Calculated properties

When α-SnS(0 1 0) (8.1 Å film) is calculated with DFT-LDA, the electron affinity is 4.3 eV. Experiment gives SnS (Pnma) an electron affinity of 3.65 eV (single crystal, 300 K, XPS and IPES). When the (11-20) surface of Al2PAs (P3m1) (15.7 Å film) is calculated with DFT (PBEsol), the electron affinity is 3.9 eV. We ran HSE06 hybrid DFT on a sheet of SnSb2Te4 (R-3m) (2 layers) and found that its electron affinity is 4.3 eV. We ran DFT (PBEsol) on the (100) surface of α-cristobalite SiO2 (P41212) (10.1 Å film) and found that its electron affinity is 4.7 eV. Experiment gives SiO2 (amorphous) an electron affinity of 0.9 eV (300 K, approximate). We ran r²SCAN+rVV10 on a 2D form of VCl3 (R-3) (2 layers) and found that its electron affinity is 6.0 eV. When GaAlAsSb(0 1 0) (Cm) (6.3 Å film) is calculated with HSE06@PBE, the electron affinity is 4.3 eV. When a 2D form of Janus SnSSe (1 layer) is calculated with PBE+D3(BJ) (remark: doubtful), the electron affinity is 5.4 eV. When hexagonal-diamond Ge(10-10) (3.5 Å film, hydrogen-capped) is calculated with DFT (PBE), the electron affinity is 2.9 eV.